Simulation summary

At the PBEsol level, the (101) facet of Ti$_4$MoIr$_5$ (space group P4/mmm, tetragonal) (film 8.5 angstroms in thickness) shows a surface energy σ of 2.87 J m-2.
At the vdW-DF2 level, Si$_4$PN$_3$ (space group C2/m, monoclinic) shows a heat of formation of -0.43 eV per atom.
According to LDA, the (010) facet of Pt$_4$Pd$_3$ (space group Immm, orthorhombic) (film 5.9 angstroms in thickness) has a density of states N(E) averaged over approximately E$_F$ ± 0.2 eV of 2.120 states/eV per atom.
According to N12, substitutional Sc on the Nb site (4-fold site) in tetragonal Nb$_4$N$_3$ (1-in-20 replacement) has a density of states N(E) averaged over approximately E$_F$ ± 0.4 eV of 0.448 states/eV per atom.